| Compound | System | Functional | Remark | Result |
|---|---|---|---|---|
| reaction Si$_{3}$H$_{8}$* → SiH$_{3}$SiHSiH$_{3}$* + H* on Co/Si-terminated CoSi(100) precovered with 1.9 (Cp) per nm² | surface cell area 1.56 nm² | harmonic transition-state theory on r2SCAN+rVV10//rev-vdW-DF2 | the same calculation in rev-vdW-DF2 missed its lab check on clean surfaces' barriers; an adsorbate has partly split; an adsorbed state may be short-lived; it may split as it lands; the slab's lower magnetic state isn't used | log10 of the forward rate constant in s⁻¹ (200 °C) 9.8; log10 of the forward rate constant in s⁻¹ (300 °C) 10.4; log10 of the forward rate constant in s⁻¹ (400 °C) 10.9 |
| reaction Co(Me-amd)2* → Co(CH3NC(CH2)NCH3)(Me-amd)* + H* on Si-terminated CoSi2(111) precovered with 8.1 H per nm² | 1.49 nm² cell, Me-amd: N,N'-dimethylacetamidinate | harmonic transition-state theory on r2SCAN+rVV10//rev-vdW-DF2 | the same calculation in rev-vdW-DF2 missed its lab check on clean surfaces' barriers; it may split as it lands; the layer has a lower arrangement that the search missed; may be too fast, as any rise to the separated fragments isn't counted; may be bound too weakly, as this method favours another spin | log10 of the forward rate constant in s⁻¹ (200 °C) -2.1; log10 of the forward rate constant in s⁻¹ (300 °C) 0.3; log10 of the forward rate constant in s⁻¹ (400 °C) 2.0 |
| reaction AlClI* → AlCl* + I* on Al-terminated D023-ZrAl$_{3}$(110) | - | harmonic transition-state theory on r2SCAN+rVV10//rev-vdW-DF2 | the same calculation in rev-vdW-DF2 missed its lab check on barriers | log10 of the forward rate constant in s⁻¹ (200 °C) 11.2; log10 of the forward rate constant in s⁻¹ (300 °C) 11.4; log10 of the forward rate constant in s⁻¹ (400 °C) 11.6; log10 of the backward rate constant in s⁻¹ (300 °C, per site at unit coverages) 10.7 |
| CH$_{3}$CH(a) → CH$_{3}$C(a) + H(a) on HfN(100)-Hf/N | - | harmonic transition-state theory on r2SCAN+rVV10//rev-vdW-DF2 | the same calculation in rev-vdW-DF2 missed its lab check on barriers | log10 of the forward rate constant in s⁻¹ (200 °C) -2.5; log10 of the forward rate constant in s⁻¹ (300 °C) 0.1; log10 of the forward rate constant in s⁻¹ (400 °C) 2.0; log10 of the backward rate constant in s⁻¹ (300 °C, per site at unit coverages) 3.8 |
| *CH$_{3}$NCH$_{2}$ → *CH$_{2}$NCH$_{2}$ + *H on Ni$_{2}$Al$_{3}$(10$\bar{1}$1) (Al-terminated) | - | harmonic transition-state theory on optB88-vdW//rev-vdW-DF2 | the same calculation in rev-vdW-DF2 missed its lab check on barriers | log10 of the forward rate constant in s⁻¹ (200 °C) 6.2; log10 of the forward rate constant in s⁻¹ (300 °C) 7.4; log10 of the forward rate constant in s⁻¹ (400 °C) 8.2; log10 of the backward rate constant in s⁻¹ (300 °C, per site at unit coverages) 7.8; log10 of the reaction probability per collision from the gas (300 °C) 0.0 |
| elementary step Si$_{2}$H$_{6}$(ads) + I(ads) → SiH$_{3}$SiH$_{2}$(ads) + HI(ads) on tetragonal MoSi$_{2}$(110) (Mo/Si termination) | - | harmonic transition-state theory on rev-vdW-DF2 | this method missed its lab check on barriers; an adsorbate has partly split | log10 of the forward rate constant in s⁻¹ (200 °C, per site at unit coverages) 2.2; log10 of the forward rate constant in s⁻¹ (300 °C, per site at unit coverages) 4.1; log10 of the forward rate constant in s⁻¹ (400 °C, per site at unit coverages) 5.5; log10 of the backward rate constant in s⁻¹ (300 °C, per site at unit coverages) 11.2 |
| reaction Ir(MeCp)(cod)* → Ir(cyclo[C(CH2)CHCHCHCH])(cod)* + H* on Ir(211) | cod: 1,5-cyclooctadiene | harmonic transition-state theory on r2SCAN+rVV10//rev-vdW-DF2 | the same calculation in rev-vdW-DF2 missed its lab check on barriers; an adsorbate's ring lies on the surface, and has nearly left its metal | log10 of the forward rate constant in s⁻¹ (200 °C) 9.3; log10 of the forward rate constant in s⁻¹ (300 °C) 9.9; log10 of the forward rate constant in s⁻¹ (400 °C) 10.4; log10 of the backward rate constant in s⁻¹ (300 °C, per site at unit coverages) -1.2 |
| the reaction Al(CH3)2(Cp)* → Al(CH3)(Cp)* + CH3* on Al-terminated RuAl(100) | - | harmonic transition-state theory on rev-vdW-DF2 | this method missed its lab check on barriers; an adsorbate's ring lies on the surface, and has nearly left its metal | log10 of the forward rate constant in s⁻¹ (200 °C) 5.1; log10 of the forward rate constant in s⁻¹ (300 °C) 6.5; log10 of the forward rate constant in s⁻¹ (400 °C) 7.5 |
| Mo(NH$_{2}$)(PF$_{3}$)$_{2}$* → Mo(NH$_{2}$)(PF$_{3}$)* + PF$_{3}$* on the Mo/N-terminated β-Mo$_{2}$N(001) surface | - | harmonic transition-state theory on RPBE//rev-vdW-DF2 | an earlier saddle may be higher; only an estimate, as no saddle converged | log10 of the forward rate constant in s⁻¹ (200 °C) 13.0; log10 of the forward rate constant in s⁻¹ (300 °C) 13.1; log10 of the forward rate constant in s⁻¹ (400 °C) 13.1; log10 of the backward rate constant in s⁻¹ (300 °C, per site at unit coverages) 10.0 |
| dissociation of adsorbed CH$_{2}$NCCH into adsorbed CHCN and CH$_{2}$ on the (101) surface of θ-CuAl$_{2}$, Al/Cu-terminated | - | harmonic transition-state theory on r2SCAN+rVV10//rev-vdW-DF2 | the same calculation in rev-vdW-DF2 missed its lab check on barriers | log10 of the forward rate constant in s⁻¹ (200 °C) 2.8; log10 of the forward rate constant in s⁻¹ (300 °C) 4.7; log10 of the forward rate constant in s⁻¹ (400 °C) 6.1; log10 of the backward rate constant in s⁻¹ (300 °C, per site at unit coverages) -1.5; log10 of the reaction probability per collision from the gas (300 °C) 0.0 |
| reaction Rh(C2H4)2(Cp)* → Rh(C2H4)2* + (Cp)* on Rh(211) precovered with 7.9 O per nm² | surface cell area 1.78 nm² | harmonic transition-state theory on rev-vdW-DF2 | this method missed its lab check on clean surfaces' barriers; the layer rearranges into a higher form than its reference, and a lower one may exist; an adsorbate's ring lies on the surface, and has nearly left its metal; an adsorbed state may be short-lived; only an estimate, as no saddle converged; may be too fast, as any rise to the separated fragments isn't counted | log10 of the forward rate constant in s⁻¹ (200 °C) 13.0; log10 of the forward rate constant in s⁻¹ (300 °C) 13.1; log10 of the forward rate constant in s⁻¹ (400 °C) 13.1 |
| reaction Sc(Me-amd)Cp2* → Sc(CH3NC(CH3)NCH2)Cp2* + H* on Al/Sc-terminated Al3Sc(111) precovered with 2.5 CH3CH(CH2)CH3 per nm² | 2.03 nm² cell, Me-amd: N,N'-dimethylacetamidinate | harmonic transition-state theory on r2SCAN+rVV10//rev-vdW-DF2 | the same calculation in rev-vdW-DF2 missed its lab check on clean surfaces' barriers; may be too fast, as any rise to the separated fragments isn't counted | log10 of the forward rate constant in s⁻¹ (200 °C) -0.8; log10 of the forward rate constant in s⁻¹ (300 °C) 1.6; log10 of the forward rate constant in s⁻¹ (400 °C) 3.2 |
| loss of one H atom from adsorbed HCOOH to the Mo(110) surface, leaving HCOO* and H*, at a (CH$_{3}$)$_{3}$CN precoverage of 2.9 per nm² | surface cell area 1.75 nm² | harmonic transition-state theory on RPBE//rev-vdW-DF2 | the reactant is unbound in this method, so this means little | log10 of the forward rate constant in s⁻¹ (200 °C) 10.2; log10 of the forward rate constant in s⁻¹ (300 °C) 10.7; log10 of the forward rate constant in s⁻¹ (400 °C) 11.1 |
| SiH$_{2}$I$_{2}$* → SiH$_{2}$I* + I* on Si-terminated NiSi$_{2}$(111) with 15.6 Si/nm² preadsorbed | surface cell area 1.15 nm² | harmonic transition-state theory on r2SCAN+rVV10//rev-vdW-DF2 | the same calculation in rev-vdW-DF2 missed its lab check on clean surfaces' barriers | log10 of the forward rate constant in s⁻¹ (200 °C) 8.2; log10 of the forward rate constant in s⁻¹ (300 °C) 9.0; log10 of the forward rate constant in s⁻¹ (400 °C) 9.5; log10 of the reaction probability per collision from the gas (300 °C) -3.7 |
| the reaction MoO(OH)Br2* → MoOBr2* + OH* on Si-terminated Mo5Si3(110) | - | harmonic transition-state theory on optB88-vdW//rev-vdW-DF2 | the same calculation in rev-vdW-DF2 missed its lab check on barriers | log10 of the forward rate constant in s⁻¹ (200 °C) 10.7; log10 of the forward rate constant in s⁻¹ (300 °C) 11.3; log10 of the forward rate constant in s⁻¹ (400 °C) 11.7; log10 of the backward rate constant in s⁻¹ (300 °C, per site at unit coverages) 10.0 |
| elementary step Ti(NH$_{2}$)(HI)I$_{2}$* → Ti(NH$_{2}$)I$_{2}$* + HI* on TiN(100) with mixed N/Ti termination | - | harmonic transition-state theory on optB88-vdW//rev-vdW-DF2 | the same calculation in rev-vdW-DF2 missed its lab check on barriers; a bond is so stretched that an adsorbate may be little more than its pieces; no saddle was found on the path | log10 of the forward rate constant in s⁻¹ (200 °C) 12.0; log10 of the forward rate constant in s⁻¹ (300 °C) 12.3; log10 of the forward rate constant in s⁻¹ (400 °C) 12.5 |